Calculated properties

| Compound | Symmetry | Theory | Result |
|---|---|---|---|
| orthorhombic CaSc2Se3 | Immm, #71 | r²SCAN | mean Bader basin volume (Ca) 12.9 Å³; mean Bader basin volume (Sc) 12.0 Å³; mean Bader basin volume (Se) 31.6 Å³ |
| monoclinic ZnSnF4 | C2/c, #15 | r²SCAN | formation energy -2.39 eV per atom |
| cubic TaRu2Zn | Fm-3m, #225 | r²SCAN | mean Bader basin volume (Ta) 12.8 Å³; mean Bader basin volume (Ru) 17.1 Å³; mean Bader basin volume (Zn) 11.0 Å³ |
| orthorhombic Sr2Cu2In | Cmmm, #65 | r²SCAN | nearest neighbours (Cu–Cu) 2.48 Å; nearest neighbours (Cu–In) 3.02 Å; nearest neighbours (Sr–Cu) 3.17 Å |
| monoclinic Li2Mo(PO4)2 | Cc, #9 | r2SCAN+U | mean electron effective mass 17.00 electron masses |
| hexagonal gadolinium oxide | - | r²SCAN | net magnetic moment 0.00 μB per atom |
| CdNpTiO6 | P-31c | r2SCAN shifted to the HSE06 gap | refractive index at long wavelengths 2.21; electronic permittivity 4.87; refractive index at 589 nm 2.28; birefringence at long wavelengths 0.265; birefringence at 589 nm 0.298; Abbe number 22 |
| monoclinic FrNbOBr4 | C2, #5 | r2SCAN+rVV10 | distance to the next valence band 0.10 eV |
| monoclinic Ag5Bi2F12 | C2/m, #12 | r²SCAN | calculated band gap 0.45 eV |
| orthorhombic TaCoRuPt | Pmmm, #47 | r²SCAN | nearest neighbours (Co–Pt) 2.68 Å; nearest neighbours (Ta–Ru) 2.68 Å |
| rhombohedral BaSrIrCu | R3m, #160 | r2SCAN+rVV10 | resistivity times mean free path along worst axis 56.2 ×10⁻¹⁶ Ω m² |
| orthorhombic MnAsS | Pmn21, #31 | r²SCAN | nearest neighbours (As–S) 2.30 Å; nearest neighbours (Mn–S) 2.47 Å |
| monoclinic In2GaSn2 | C2/m, #12 | r²SCAN | plasma frequency 8.59 eV; rms Fermi velocity 12.3 ×10⁵ m/s; resistivity times mean free path 8.60 ×10⁻¹⁶ Ω m²; lowest plasma frequency 7.89 eV; highest plasma frequency 9.62 eV; resistivity times mean free path along best axis 7.08 ×10⁻¹⁶ Ω m² |
| CrIrI6 | C2 | r2SCAN+U+rVV10 | nearest neighbours (Ir–I) 2.68 Å; nearest neighbours (Cr–I) 2.73 Å |
| orthorhombic divanadium nitride | Pbcn, #60 | HSE | calculated band gap 0.00 eV |
| monoclinic Sc2Cr4Al3C3 | C2/c, #15 | r²SCAN | states at the Fermi level per eV per atom of its element (Sc 3d) 0.26; states at the Fermi level per eV per atom of its element (Cr 3d) 0.56; states at the Fermi level per eV per atom of its element (Al 3p) 0.13; states at the Fermi level per eV per atom of its element (C 2p) 0.10 |
| rhombohedral CaIr6Al12 | R-3m, #166 | r²SCAN | interband ε2 (0.5 eV) 59; interband ε2 (0.75 eV) 40; interband ε2 (1 eV) 28; interband ε2 (1.25 eV) 17; interband ε2 (1.5 eV) 11; interband ε2 (2 eV) 11 |
| Na3LiMn2O6 | C2/m | r2SCAN with spin–orbit coupling | magnetic anisotropy constant 0.16 MJ/m³; magnetic anisotropy energy 0.060 meV per magnetic atom |
| WP2O7 | P21 | r2SCAN+U | mean electron effective mass 8.30 electron masses |
| MgZn2Ti3O8 | C2/m | r2SCAN+U | Neel temperature 49 K; mean field temperature 68 K; Curie Weiss temperature -16 K; magnon bandwidth 49 meV; fastest magnon speed 15 km/s; slowest magnon speed 9.5 km/s |
| monoclinic BaIn11Sn | C2/m, #12 | r²SCAN | states at the Fermi level 0.49 per eV per atom |
| monoclinic Li2Cu2PoO6 | C2/m, #12 | r²SCAN | nearest neighbours (Cu–O) 1.94 Å; nearest neighbours (Li–O) 2.00 Å; nearest neighbours (Po–O) 2.05 Å |
| orthorhombic Pd7P | Aea2, #41 | r²SCAN | resistivity times mean free path along worst axis 32.8 ×10⁻¹⁶ Ω m² |
| NdPd2Si2 | I4/mmm | r²SCAN | shear modulus 62.5 GPa; Young's modulus 162 GPa; Poisson ratio 0.30; density 7.76 g/cm³; hydrostatic bulk modulus 135 GPa; universal anisotropy index 0.26 |
| Pd7Pt5 | C2/m | r²SCAN | electrons per atom (filled shells, Pd 4d) 9.2; band centre from the Fermi level (filled shells, Pd 4d) -2.73 eV; electrons per atom (filled shells, Pt 5d) 8.9; band centre from the Fermi level (filled shells, Pt 5d) -3.07 eV |
| monoclinic Ba2CuTeO6 | C2/m, #12 | HSE | calculated band gap 3.38 eV |
| rhombohedral Cu3Ni3S8 | R-3m, #166 | r²SCAN | mean Bader charge (Cu) 0.66 e; mean Bader charge (Ni) 0.77 e; mean Bader charge (S) -0.54 e |
| orthorhombic La4CoInBi | Cmcm, #63 | r²SCAN | interband ε2 (3 eV) 12; interband ε2 (5 eV) 8.3 |
| orthorhombic YbMn2 | Ama2, #40 | r²SCAN | largest spin moment within a sphere 3.97 μB; best other order less best altermagnet -58 meV per magnetic atom |
| monoclinic Sr3Cu4Zn2 | C2/m, #12 | r²SCAN | nearest neighbours (Cu–Cu) 2.46 Å; nearest neighbours (Cu–Zn) 2.49 Å; nearest neighbours (Sr–Cu) 3.24 Å |
| orthorhombic Ba3Pt4In4 | Immm, #71 | r²SCAN | reflectance (450 nm) 45 %; reflectance (550 nm) 46 %; reflectance (633 nm) 47 %; reflectance (650 nm) 47 % |
| triclinic HgRh(SO4)2 | P-1, #2 | r2SCAN shifted to the HSE06 gap | refractive index at long wavelengths 2.11; electronic permittivity 4.45; refractive index at 589 nm 2.18; birefringence at long wavelengths 0.183; birefringence at 589 nm 0.621; onset of direct absorption at 1 per μm 1.61 eV |